Calculated properties

the gas-phase reaction W(CO)5(NMe3) → W(CO)5 + NMe3 was studied in CCSD(T)//PBE0-D3(BJ), where its ΔH_diss(298 K) of the bond equals 157.7 kJ mol⁻¹.
Within ωB97M(2)//PBE0-D3(BJ), the gas-phase reaction Rh(allyl)(CO)3 → Rh(CO)3 + allyl (remark: not checked against measurements; far from the other functionals) is found to have a ΔH_diss(298 K) of the bond of 264.7 kJ mol⁻¹.
Within CCSD(T)//PBE0-D3(BJ), the gas-phase reaction IrBr3 → IrBr2 + Br (remark: not checked against measurements; a ground state's spin is unsure; spin-orbit coupling is treated only roughly; the program warned about an electronic state) is found to have a ΔH_diss(298 K) of the bond of 165.5 kJ mol⁻¹.
Within r2SCAN-D4//PBE0-D3(BJ), the gas-phase reaction HfCpCl3 → HfCpCl2 + Cl (remark: not checked against measurements) is found to have a ΔH_diss(298 K) of the bond of 487.5 kJ mol⁻¹.
the gas-phase reaction GeCl3(OPh) → GeCl3 + OPh was studied in ωB97M(2)//PBE0-D3(BJ) (remark: not checked against measurements), where its ΔH_diss(298 K) of the bond equals 293.4 kJ mol⁻¹.
the gas-phase reaction AsCl2(OiPr) → AsCl2 + OiPr was studied in ωB97M-V//PBE0-D3(BJ) (remark: not checked against measurements), where its ΔH_diss(298 K) of the bond equals 314.5 kJ mol⁻¹, its ΔG (298 K, 1 bar) equals 258 kJ mol⁻¹, its ΔG (500 K, 1 bar) equals 218 kJ mol⁻¹ and its ΔG (700 K, 1 bar) equals 178 kJ mol⁻¹.
the gas-phase reaction AlCl2(OEt) → AlCl(OEt) + Cl was studied in r2SCAN-D4//PBE0-D3(BJ) (remark: not checked against measurements), where its ΔH_diss(298 K) of the bond equals 480.9 kJ mol⁻¹.
Within ωB97M-V//PBE0-D3(BJ), the gas-phase reaction BF3(py) → BF3 + pyridine (py: pyridine) (remark: this method missed its lab check) is found to have a ΔH_diss(298 K) of the bond of 100.4 kJ mol⁻¹, a ΔG (298 K, 1 bar) of 56 kJ mol⁻¹, a ΔG (500 K, 1 bar) of 25 kJ mol⁻¹ and a ΔG (700 K, 1 bar) of -5 kJ mol⁻¹.
the gas-phase reaction Ga(nacnac)3 → Ga(nacnac)2 + nacnac (nacnac: N,N'-dimethyl-2,4-pentanediiminato) was studied in ωB97M-V//PBE0-D3(BJ) (remark: not checked against measurements; the program warned about an electronic state), where its ΔH_diss(298 K) of the bond equals 329.4 kJ mol⁻¹, its ΔG (298 K, 1 bar) equals 247 kJ mol⁻¹, its ΔG (500 K, 1 bar) equals 193 kJ mol⁻¹ and its ΔG (700 K, 1 bar) equals 141 kJ mol⁻¹.
the gas-phase reaction B(SiMe3)Cl2 → BCl2 + SiMe3 was studied in CCSD(T)//PBE0-D3(BJ) (remark: not checked against measurements), where its ΔH_diss(298 K) of the bond equals 372.3 kJ mol⁻¹.
the gas-phase reaction AlEt3(OMe2) → AlEt3 + Me2O was studied in PBE0-D3(BJ) (remark: this method missed its lab check), where its ΔH_diss(298 K) of the bond equals 79.6 kJ mol⁻¹ and its reaction entropy ΔS_r (298 K, 1 bar) equals 157 J/(mol K).
the gas-phase reaction CH2Br2 → CHBr2 + H was studied in ωB97M(2)//PBE0-D3(BJ), where its ΔH_diss(298 K) of the bond equals 408.4 kJ mol⁻¹.
the gas-phase reaction Ge(OH) → Ge + OH was studied in CCSD(T)//PBE0-D3(BJ) (remark: not checked against measurements), where its ΔH_diss(298 K) of the bond equals 401.1 kJ mol⁻¹.
the gas-phase reaction W(vtms)(CO)5 → W(vtms)(CO)4 + CO (vtms: vinyltrimethylsilane) was studied in r2SCAN-D4//PBE0-D3(BJ) (remark: this method missed its lab check), where its ΔH_diss(298 K) of the bond equals 147.8 kJ mol⁻¹.
Within PBE0-D3(BJ), the gas-phase reaction Ga(allyl)Cl2 → GaCl2 + allyl (remark: not checked against measurements) is found to have a ΔH_diss(298 K) of the bond of 231.3 kJ mol⁻¹ and a reaction entropy ΔS_r (298 K, 1 bar) of 158 J/(mol K).
the gas-phase reaction Ir(acac)(CO)2 → Ir(CO)2 + acac (acac: acetylacetonato) was studied in ωB97M(2)//PBE0-D3(BJ) (remark: not checked against measurements; spin-orbit coupling is treated only roughly), where its ΔH_diss(298 K) of the bond equals 456.2 kJ mol⁻¹.